S2SeZn3 (P3m1) by r²SCAN => unit cell dimension a 3.872 angstrom, lattice parameter c 19.02 angstrom, ρ_calc 4.563 g/cm^3, nearest-neighbor distance averaged over all atoms 2.349 angstrom
Cu4NiPdSn2 (Pmm2), -2% isotropic strain within the (001) plane by PBEsol => unit cell dimension a 4.228 angstrom, lattice parameter b 5.287 angstrom, lattice parameter c 4.899 angstrom, ρ_calc 9.958 g/cm^3, nearest-neighbor distance averaged over all atoms 2.576 angstrom, min. Pd–1NN distance 2.649 angstrom
CdGeI4 (Pm), -2.25% uniaxial strain parallel to [010] by PBE+D3(BJ) => unit cell dimension a 7.341 angstrom, lattice parameter b 4.140 angstrom, lattice parameter c 20.73 angstrom, ρ_calc 5.478 g/cm^3, nearest-neighbor distance averaged over all atoms 2.989 angstrom, min. I–1NN distance 2.985 angstrom
ordered W0.25Mo0.75O3 (Pm) by rVV10 => unit cell dimension a 3.906 angstrom, lattice parameter b 3.731 angstrom, lattice parameter c 14.15 angstrom, ρ_calc 5.342 g/cm^3, nearest-neighbor distance averaged over all atoms 1.784 angstrom, conventional unit cell angle β 90.08 °
WC-type MoP, +1.2% isotropic strain within the (0001) plane by PBEsol => unit cell dimension a 3.248 angstrom, lattice parameter c 3.149 angstrom, ρ_calc 7.328 g/cm^3, nearest-neighbor distance averaged over all atoms 2.448 angstrom, min. P–1NN distance 2.448 angstrom, first-shell P bond distance (max.) 2.448 angstrom; vs observed: unstrained MoP (P-6m2): density = 7.34 g/cm³; unstrained MoP (hP2, P-6m2): a = 3.23 Å
FeLaO3 (R-3c), treated as non-magnetic by PBEsol => unit cell dimension a 5.400 angstrom, lattice parameter c 12.87 angstrom, ρ_calc 7.441 g/cm^3, nearest-neighbor distance averaged over all atoms 2.012 angstrom; vs observed: FeLaO3 (orthorhombic, Pnma): density = 6.63 g/cm³
GeO6Si2 (C222), +0.75% isotropic strain within the (001) plane by PBE => unit cell dimension a 5.201 angstrom, lattice parameter b 9.164 angstrom, lattice parameter c 5.640 angstrom, ρ_calc 2.777 g/cm^3, nearest-neighbor distance averaged over all atoms 1.638 angstrom, min. Ge–1NN distance 1.746 angstrom
ordered W0.5Mo0.5N (Pmc2_1), -1.5% isotropic strain within the (100) plane by r²SCAN => unit cell dimension a 2.882 angstrom, lattice parameter b 4.939 angstrom, lattice parameter c 5.573 angstrom, ρ_calc 12.88 g/cm^3, nearest-neighbor distance averaged over all atoms 2.143 angstrom, min. Mo–1NN distance 2.168 angstrom